Calculated properties

tetragonal AgHfSc$_2$ (No. 123) was studied in PBEsol (remark: without LO-TO splitting), where its top optical phonon equals 193 cm-1. tetragonal Ga$_4$AsSb$_3$ (No. 121) was studied in SevenNet-0 (machine-learned potential) (remark: without LO-TO splitting), where its top optical phonon equals 188 cm-1. Within PBEsol, LaNi2As2 (I4/mmm) (+1.5% biaxial strain in the (001) plane, other dimensions held) (remark: without LO-TO splitting) is found to have a top optical phonon of 233 cm-1. Within HSE06, trigonal Ta$_2$TiSiC$_4$ (No. 156) (remark: doubtful; without LO-TO splitting) is found to have a top optical phonon of 738 cm-1. Within PBEsol, rhombohedral GaAuS$_2$ (No. 166) (remark: without LO-TO splitting) is found to have a top optical phonon of 441 cm-1. rhombohedral MgCd$_4$Se$_2$Te$_3$ (No. 160) was studied in PBEsol (remark: without LO-TO splitting), where its top optical phonon equals 297 cm-1. Within r2SCAN, BaLaPd2P2 (P-3m1) (at 3 GPa) (remark: without LO-TO splitting) is found to have a top optical phonon of 290 cm-1. LuSb2O4Cl (P4/mmm) (+0.8% biaxial strain in the (100) plane) was studied in r2SCAN (remark: without LO-TO splitting), where its top optical phonon equals 572 cm-1. Within r2SCAN+D3(BJ), rhombohedral Al$_3$ScN$_4$ (No. 160) (remark: without LO-TO splitting) is found to have a top optical phonon of 841 cm-1. trigonal ZrY$_2$N$_3$ (No. 164) was studied in HSE06 (remark: without LO-TO splitting), where its top optical phonon equals 520 cm-1. Within PBEsol, tetragonal CsMg4PAs2 (No. 123) (remark: without LO-TO splitting) is found to have a top optical phonon of 317 cm-1. orthorhombic CuCsS (No. 63) (+2.4% uniaxial strain along [010], other dimensions held) was studied in PBEsol (remark: without LO-TO splitting), where its top optical phonon equals 425 cm-1. monoclinic TiZrS$_6$ (No. 6) (+3.6% shear strain between [010] and [001]) was studied in rVV10 (remark: without LO-TO splitting), where its top optical phonon equals 533 cm-1. cubic InCuNiZr (No. 216) was studied in HSEsol (remark: without LO-TO splitting), where its top optical phonon equals 207 cm-1. cubic antiperovskite Ca$_3$GeO (No. 221) (at 4 GPa) was studied in MACE-MPA-0 (machine-learned potential) (remark: without LO-TO splitting), where its top optical phonon equals 365 cm-1. PtAuIn2 (P-3m1) was studied in PBEsol (remark: without LO-TO splitting), where its top optical phonon equals 177 cm-1.